First-principles data

Ca4Pt4ZnCd in Pmmn, 2 + 2 superlattice by r2SCAN => average distance from Cd to its 4 nearest neighbors 2.737 Å